## Si dangling bond with three N back-bonds plus an added Br atom near the interface between SiO<sub>2</sub> and Si<sub>3</sub>N<sub>4</sub>, distance from interface 1 into the amorphous Si<sub>3</sub>N<sub>4</sub>: 6.8 Å
HSE results
remark: one site in one model; the site was built around H, so may be tight; a lower structure may be missing; not checked against measurements
E<sub>reaction</sub> (passivation, Br<sub>2</sub> reservoir) at E<sub>F</sub> = E<sub>midgap</sub> of amorphous Si<sub>3</sub>N<sub>4</sub>, negative for exothermic: -0.03 eV
passivation reaction energy with HBr as source and 1/2 H<sub>2</sub> as by-product, E<sub>F</sub> at mid-gap of amorphous Si<sub>3</sub>N<sub>4</sub> (negative if exothermic): 0.52 eV